DFT results

[GFN1-xTB (tight binding)] wurtzite CuCl, (0001) plane strained biaxially by -0.5%: strain energy = 0.235 meV per atom, ⟨σ_∥⟩ (tension positive) = -0.363 GPa
[GFN1-xTB (tight binding)] Bi1 Te1 [#164], (0001) plane strained biaxially by +1.6%: strain energy = 2.456 meV per atom, ⟨σ_∥⟩ (tension positive) = 0.785 GPa
[PET-OMat-S (machine-learned potential)] B20 MnSi, (111) biaxial strain, ε_∥ = +3%, ε_⊥ = 0: strain energy = 23.42 meV per atom, ⟨σ_∥⟩ (tension positive) = 9.983 GPa
[PBEsol] In1 N7 Sc6 [#166], (0001) plane strained biaxially by +1.5%: strain energy = 7.188 meV per atom, ⟨σ_∥⟩ (tension positive) = 6.814 GPa
[LDA] Co1 Rh1 [#187], (0001) plane strained biaxially by -1% (remark: doubtful): strain energy = 4.298 meV per atom, ⟨σ_∥⟩ (tension positive) = -5.943 GPa
[MACE-MPA-0 (machine-learned potential)] Fe2PtNi [Pmmm], -0.8% biaxial strain in the (010) plane: strain energy = 1.050 meV per atom, ⟨σ_∥⟩ (tension positive) = -1.664 GPa
[GFN1-xTB (tight binding)] wurtzite InP [P63mc], +3.6% uniaxial strain along [0001], other dimensions held: strain energy = 12.81 meV per atom, applied uniaxial stress (σ > 0 for tension) = 4.209 GPa
[PBEsol] Cd1 Mg1 S4 Zn2 [#156], (0001) plane strained biaxially by +1%: strain energy = 1.524 meV per atom, ⟨σ_∥⟩ (tension positive) = 1.130 GPa